First-principles data

| compound | system | functional | remark | result |
|---|---|---|---|---|
| elementary step cyclo[CH₂CH₂CHCHCH₂CHCHCH]* + O* -> cyclo[CCH₂CH₂CHCHCH₂CHCH]* + OH* on the Rh(211) surface | - | harmonic transition-state theory on r²SCAN+rVV10//rev-vdW-DF2 | the same calculation in rev-vdW-DF2 missed its lab check on barriers; the slab's lower magnetic state isn't used | log10 of the forward rate constant in site⁻¹ s⁻¹ at 200 °C and unit coverages 2.2; log10 of the forward rate constant in site⁻¹ s⁻¹ at 300 °C and unit coverages 4.1; log10 of the forward rate constant in site⁻¹ s⁻¹ at 400 °C and unit coverages 5.4; log10 of the reverse rate constant in s⁻¹ at 300 °C, per site at unit coverages -0.3 |
| SiHCl₂(ads) → SiCl₂(ads) + H(ads) on the Mo(110) surface | - | harmonic transition-state theory on RPBE//rev-vdW-DF2 | further bonds break past the saddle | log₁₀ of the forward rate constant k_f (s⁻¹) at 200 °C 12.7; log₁₀ of the forward rate constant k_f (s⁻¹) at 300 °C 12.8; log₁₀ of the forward rate constant k_f (s⁻¹) at 400 °C 13.0; log10 of the reverse rate constant in s⁻¹ at 300 °C, per site at unit coverages 12.5 |
| CCHCHCHCHC(ads) → CCHCHCCHC(ads) + H(ads) on the Ru(0001) surface | - | harmonic transition-state theory on rev-vdW-DF2 | this method missed its lab check on barriers | log₁₀ of the forward rate constant k_f (s⁻¹) at 200 °C 9.2; log₁₀ of the forward rate constant k_f (s⁻¹) at 300 °C 9.9; log₁₀ of the forward rate constant k_f (s⁻¹) at 400 °C 10.4; log10 of the reverse rate constant in s⁻¹ at 300 °C, per site at unit coverages 5.7 |
| reaction Ir(EtCp)(chd)* → Ir(cyclo[C(CHCH3)CHCHCHCH])(chd)* + H* on Ir(211) | chd: 1,3-cyclohexadiene | harmonic transition-state theory on RPBE//rev-vdW-DF2 | the saddle is mainly another motion than the bond's breaking | log₁₀ of the forward rate constant k_f (s⁻¹) at 200 °C 8.4; log₁₀ of the forward rate constant k_f (s⁻¹) at 300 °C 9.1; log₁₀ of the forward rate constant k_f (s⁻¹) at 400 °C 9.5; log10 of the reverse rate constant in s⁻¹ at 300 °C, per site at unit coverages -1.5; log10 of the probability of reaction per surface impingement from the gas at 300 °C 0.0 |